r2SCAN meta-GGA gives B diffusion along the Σ5 (310)[001] symmetric tilt grain boundary in fcc Cu (remark: this method missed its lab check) a substitutional B energy relative to the most stable B site there of 0.80 eV and a relative energy of interstitial B, referenced to the most stable B state there of 0.00 eV.

GGA-PBEsol predicts that B diffusion along the Cu(111)/N-terminated WC-type TaN(0001) coincidence interface (matched at 4:3 surface cells, rotated by 30°, TaN strained by -0.6% and -0.6%) (remark: the same calculation in r2SCAN missed its lab check; an idealized interface) has a substitutional B energy relative to the most stable B site there of 0.00 eV and a relative energy of interstitial B, referenced to the most stable B state there of 0.31 eV.

RPBE gives B diffusion in bulk hcp Ru (remark: the same calculation in r2SCAN missed its lab check) a substitutional B energy relative to the most stable B site there of 1.10 eV and a relative energy of interstitial B, referenced to the most stable B state there of 0.00 eV.

GGA-PBEsol predicts that boron diffusion along the Σ5 (310)[001] symmetric tilt grain boundary in fcc rhodium (remark: the same calculation in r2SCAN missed its lab check) has a substitutional B energy relative to the most stable B site there of 1.44 eV and a relative energy of interstitial B, referenced to the most stable B state there of 0.00 eV.

GGA-PBEsol predicts that B diffusion along the coincidence interface of Ru(0001) with Si-terminated 3C-SiC(111) (matched at 4:3 surface cells, rotated by 30°, SiC strained by 1.4% and 1.4%) (remark: the same calculation in r2SCAN missed its lab check; an idealized interface) has a substitutional B energy relative to the most stable B site there of 1.58 eV and a relative energy of interstitial B, referenced to the most stable B state there of 0.00 eV.